First-principles data

At the HSE06 on r2SCAN+rVV10 geometries level, a free-standing (001) film of 8 cation layers cut from polar orthorhombic (Pca21) Hf0.5Zr0.5O2 (polar axis c, Hf and Zr in alternate planes, with 1 × (F⁻ added on the positive face and O replaced by F on the negative face) per 26 Å² cell) (remark: this method missed its lab check; the k-mesh can miss a band edge) shows an ionisation energy (from the bulk band edge, polarization's positive face) of 7.58 eV and an ionisation energy (from the bulk band edge, polarization's negative face) of 8.26 eV. At the r2SCAN+rVV10 level, a free-standing (011) slab of monoclinic (P21/c) ZrO₂ with 8 cation layers (with 1 H2O taken up on each face per 38 Å² cell) (remark: the same calculation in HSE06 missed its lab check; sensitive to the arrangement of H; the k-mesh can miss a band edge) shows an ionisation energy (from the bulk band edge, mean of both faces) of 6.16 eV. At the r2SCAN+rVV10 level, an isolated slab with 8 metal-atom layers built from bulk ferroelectric Pca21 HfO₂ in the (110) orientation (polar axis c, with 5 H2O taken up on each face per 36 Å² cell) (remark: not checked against measurements; some molecules are loosely bound and turn easily; sensitive to the arrangement of H; the k-mesh can miss a band edge) shows an ionisation energy (face with the higher vacuum level) of 5.96 eV, an ionisation energy (face with the lower vacuum level) of 5.77 eV, an electron affinity (face with the higher vacuum level) of 0.89 eV, an electron affinity (face with the lower vacuum level) of 0.69 eV and a calculated band gap (counting any surface states) of 5.07 eV.